Calculated properties

formula & symmetry & method & heat of formation [eV atom⁻¹] \\
\hline
C₆PbSi₅ & P3m1 & PBE & 0.17 \\
Cd₆S₇Zn & Cm & PBEsol & -0.64 \\